First-principles data

With DFT (PBE), we obtain for BaCl2 [P-62m] (-1.5% uniaxial strain along [11-20]) a hole effective mass m_h* harmonically averaged over directions of 1.128 m_e.
With DFT (PBE), we obtain for TaMoN2 [P4/mmm] (on the lattice of TaNbN2) (remark: doubtful) an average v_F of 5.493 10⁵ m/s.
With vdW-DF-C09, we obtain for orthorhombic NbWMo2S8 [#25] (remark: doubtful: it includes the strain energy of another functional's geometry) a formation energy from the elements of -1.20 eV/atom.
Calculations on trigonal MgZn2S3 [#156] with r2SCAN meta-GGA yield an incompressibility of 72 GPa.
Calculations on tetragonal LaIrPb3 [#107] with DFT (PBE) (remark: without LO-TO splitting) yield a highest phonon wavenumber at q = 0 (without LO–TO splitting) of 167 cm-1.
Calculations on ScGaN2O8 [P-4] with r2SCAN meta-GGA (remark: doubtful) yield a hole effective mass m_h* harmonically averaged over directions of 5.894 m_e.
Calculations on orthorhombic AuAg12In3 [#47] with DFT (PBEsol) yield a V/N of 17.5 Å³/atom.
Calculations on Pb2Sc2Te5 [Cm] with r2SCAN+rVV10 (remark: doubtful: it includes the strain energy of another functional's geometry) yield a formation energy from the elements of -0.93 eV/atom.
Calculations on ZrSi3O8 [Fmm2] with DFT (PBE) yield a V/N of 20.9 Å³/atom.
Calculations on tetragonal WCrN [#129] (+2% uniaxial strain parallel to [110]) with DFT (PBE) yield a lattice parameter a of 2.996 Å, a cell length c of 7.290 Å, a crystal density of 12.68 g/cm³, a mean nearest-neighbour distance of 2.055 Å, a shortest center-to-vertex distance in the Cr coordination polyhedron of 2.018 Å and a maximum first-shell bond length around chromium of 2.018 Å.
With GLLB-SC, we obtain for a sheet of BiSbTe3 (strained +3% along both in-plane axes) a calculated electronic band gap of 1.10 eV.
With rev-vdW-DF2, we obtain for hexagonal TiMo3S8 [#187] a V/N of 18.3 Å³/atom.